DFT results

Ba3Sr4Gd3Y3PtTe12 (R3), U: 5, valence: 3 / r2SCAN+U, with Gd³⁺ and U = 5 eV / r2SCAN+U bandgap with 4f electrons treated as valence: 0.00 eV
GdVO4 (I41/amd), U: 5, valence: 3 / r2SCAN+U, with Gd³⁺ and U = 5 eV / r2SCAN+U bandgap with 4f electrons treated as valence: 3.30 eV